r2SCAN gives La1 Sn2 Zn1 (#129) (remark: metallic, and in good metals electrons carry most of the heat) a ratio of bulk modulus to shear modulus of 1.85, a longitudinal elastic wave velocity (v$_l$) of 3.79 km s⁻¹, a transverse sound velocity of 2.13 km s⁻¹, a Debye sound velocity v$_D$ of 2.37 km s⁻¹, a Debye temperature T$_D$ of 238 K and a lower limit of lattice thermal conductivity of 0.51 W/(m·K).
r2SCAN gives In1 Ir1 Li2 (#216) an imaginary part of the interband dielectric function at 0.5 eV of 18, an imaginary part of the interband dielectric function at 0.75 eV of 32, an imaginary part of the interband dielectric function at 1 eV of 45, an imaginary part of the interband dielectric function at 1.25 eV of 27, an imaginary part of the interband dielectric function at 1.5 eV of 20 and an imaginary part of the interband dielectric function at 2 eV of 13.